{"compound": "CaCuZnAl", "space_group": "R3m", "method": "r2SCAN", "mean atoms-in-molecules (AIM) charge on Ca [e]": 1.40, "mean atoms-in-molecules (AIM) charge on Cu [e]": -1.47, "mean atoms-in-molecules (AIM) charge on Zn [e]": -0.93, "mean atoms-in-molecules (AIM) charge on Al [e]": 1.00}
{"compound": "potassium chromium hafnium sulfide KCrHfS₄", "space_group": "No. 6", "method": "r2SCAN", "m*_DOS (electrons) [m0]": 3.2, "effective DOS Nc (T = 300 K) [per cm³]": 1.4e+20, "spacing of the two lowest conduction bands in the spin channel of the CBM [eV]": 0.06, "hole effective mass [m0]": 0.87, "m*_DOS,h [m0]": 2.0, "effective density of states in the valence band at 300 K [per cm³]": 7.3e+19}